{"compound": "diamond (C)", "system": "(111)-oriented surface, 16.4 Å thick hydrogen-passivated film", "method": "r²SCAN", "CBM depth below vacuum [eV]": 0.42}
{"compound": "Bi4AsTe4Cl", "space_group": "#12", "system": "2D slab, 2-layer", "method": "PET-OMat-S+D3(BJ) (machine-learned potential)", "energy of cleavage [J m⁻²]": 0.42}
{"compound": "hcp Li (0001)", "system": "film thickness 10.2 Å", "lab value": "Li (phase not stated): work function 2.9 eV (polycrystal, flagged as not well substantiated, field emission)", "method": "rSCAN", "WF [eV]": 3.41}
{"compound": "TiHfGe2Te8", "system": "2D slab", "method": "GGA-PBE", "IP [eV]": 4.64}